{"formula": "tetragonal Rh-Ir-Al compound RhIrAl₂", "sg": "P4/mmm, no. 123", "case": "iridium-193 Mössbauer spectra", "xc": "DFT-r2SCAN", "Ir IS vs. Ir metal [mm/s]": -0.51}
{"formula": "RhSnIrO6", "sg": "P42nm", "case": "193Ir Mössbauer spectrum", "xc": "DFT-r2SCAN", "Ir IS vs. Ir metal [mm/s]": -0.51}
{"formula": "orthorhombic iridium zinc germanide IrZnGe₂", "sg": "Cmcm, no. 63", "case": "iridium-193 Mössbauer spectra", "xc": "DFT-r2SCAN", "Ir IS vs. Ir metal [mm/s]": 0.09}
{"formula": "Ti2Ni2RhIrGa2", "sg": "P-4m2", "case": "193Ir Mössbauer spectrum", "xc": "DFT-r2SCAN", "Ir IS vs. Ir metal [mm/s]": 0.98}
{"formula": "orthorhombic Mo-Rh-Ir compound MoRh₂Ir", "sg": "Cmcm, no. 63", "case": "iridium-193 Mössbauer spectra", "xc": "DFT-r2SCAN", "Ir IS vs. Ir metal [mm/s]": 0.96}
{"formula": "orthorhombic Co-Ir-Pt compound Co₃IrPt₄", "sg": "Pmma, no. 51", "case": "iridium-193 Mössbauer spectra", "xc": "DFT-r2SCAN", "Ir IS vs. Ir metal [mm/s]": -0.14}
{"formula": "orthorhombic Ru-Ir-Ga compound Ru₃IrGa₄", "sg": "Pmmm, no. 47", "case": "iridium-193 Mössbauer spectra", "xc": "DFT-r2SCAN", "Ir IS vs. Ir metal [mm/s]": -1.01}
{"formula": "orthorhombic Sc-Ir-Au compound Sc₅IrAu₂", "sg": "Pbam, no. 55", "case": "iridium-193 Mössbauer spectra", "xc": "DFT-r2SCAN", "Ir IS vs. Ir metal [mm/s]": 2.74}
{"formula": "IrAgB", "sg": "Fdd2", "case": "193Ir Mössbauer spectrum", "xc": "DFT-r2SCAN", "Ir IS vs. Ir metal [mm/s]": 0.01}
{"formula": "orthorhombic V-Rh-Ir compound V₂Rh₅Ir", "sg": "Amm2, no. 38", "case": "iridium-193 Mössbauer spectra", "xc": "DFT-r2SCAN", "Ir IS vs. Ir metal [mm/s]": 1.19}
{"formula": "Fe3IrSi4", "sg": "R3", "case": "193Ir Mössbauer spectrum", "xc": "DFT-r2SCAN", "Ir IS vs. Ir metal [mm/s]": -0.13}
{"formula": "monoclinic Ir-Ga compound Ir₂Ga₅", "sg": "C2/c, no. 15", "case": "iridium-193 Mössbauer spectra", "xc": "DFT-r2SCAN", "Ir IS vs. Ir metal [mm/s]": -0.06}
{"formula": "hexagonal Al3 Ir1 Ni1 Pt1 Zr3", "sg": "P6̄, no. 174", "case": "iridium-193 Mössbauer spectra", "xc": "DFT-r2SCAN", "Ir IS vs. Ir metal [mm/s]": 1.99}
{"formula": "monoclinic Mg-Ir-In compound Mg₄IrIn", "sg": "C2/c, no. 15", "case": "iridium-193 Mössbauer spectra", "xc": "DFT-r2SCAN", "Ir IS vs. Ir metal [mm/s]": 1.05}
{"formula": "monoclinic silver iridium fluoride Ag₃IrF₇", "sg": "Cm, no. 8", "case": "iridium-193 Mössbauer spectra", "xc": "DFT-r2SCAN", "Ir IS vs. Ir metal [mm/s]": -1.81}
{"formula": "orthorhombic dysprosium iridium boride DyIr₂B₂", "sg": "Fddd, no. 70", "case": "iridium-193 Mössbauer spectra", "xc": "DFT-r2SCAN", "Ir IS vs. Ir metal [mm/s]": 1.03}
{"formula": "rhombohedral Ca-Co-Ir compound Ca₂CoIr₃", "sg": "R3̄m, no. 166", "case": "iridium-193 Mössbauer spectra", "xc": "DFT-r2SCAN", "Ir IS vs. Ir metal [mm/s]": 1.46}
{"formula": "RhIr(BO3)2", "sg": "R-3", "case": "193Ir Mössbauer spectrum", "xc": "DFT-r2SCAN", "Ir IS vs. Ir metal [mm/s]": -2.35}
{"formula": "rhombohedral barium rhodium iridium oxide Ba₃Rh₂IrO₉", "sg": "R3̄m, no. 166", "case": "iridium-193 Mössbauer spectra", "xc": "DFT-r2SCAN", "Ir IS vs. Ir metal [mm/s]": -0.40}
{"formula": "orthorhombic nickel iridium boride Ni₂IrB", "sg": "Cmcm, no. 63", "case": "iridium-193 Mössbauer spectra", "xc": "DFT-r2SCAN", "Ir IS vs. Ir metal [mm/s]": -0.31}
{"formula": "orthorhombic Co-Rh-Ir compound Co₂RhIr₂", "sg": "Cmmm, no. 65", "case": "iridium-193 Mössbauer spectra", "xc": "DFT-r2SCAN", "Ir IS vs. Ir metal [mm/s]": 0.36}
{"formula": "orthorhombic Mg-Ir-In compound MgIrIn", "sg": "Fddd, no. 70", "case": "iridium-193 Mössbauer spectra", "xc": "DFT-r2SCAN", "Ir IS vs. Ir metal [mm/s]": -0.32}
{"formula": "cubic Ti-Ir-Bi compound Ti₆IrBi", "sg": "Pm3̄, no. 200", "case": "iridium-193 Mössbauer spectra", "xc": "DFT-r2SCAN", "Ir IS vs. Ir metal [mm/s]": 1.58}
{"formula": "hexagonal Y-Ir-In compound Y₈IrIn₃", "sg": "P6₃mc, no. 186", "case": "iridium-193 Mössbauer spectra", "xc": "DFT-r2SCAN", "Ir IS vs. Ir metal [mm/s]": 2.37}